[r2SCAN+rVV10] cubic sodium iodide (NaI) in F-43m, #216: total magnetic moment per atom = 0.0 μB/atom
[r2SCAN+rVV10] Cs2BaH4 in P42/ncm: total magnetic moment per atom = 0.0 μB/atom
[r2SCAN+D4] orthorhombic silver(I) tricyanomethanide (AgC4N3) in Ima2, #46: total magnetic moment per atom = 0.0 μB/atom
[r2SCAN+rVV10] NiAs-type scandium monotelluride: total magnetic moment per atom = 0.0 μB/atom
[DFT (r2SCAN)] orthorhombic cesium nickel selenide Cs2Ni3Se4 in Fmmm, #69: total magnetic moment per atom = 0.0 μB/atom
[DFT (r2SCAN)] tetragonal RaPd(CN2)2 in P4/m, #83: total magnetic moment per atom = 0.0 μB/atom
[r2SCAN+rVV10] orthorhombic sodium calcium aluminum silicide NaCa2AlSi2 in Ibam, #72: total magnetic moment per atom = 0.0 μB/atom
[DFT (PBE)] cubic rubidium strontium bismuth oxide RbSrBi2O6 in Fm-3m, #225: total magnetic moment per atom = 0.0 μB/atom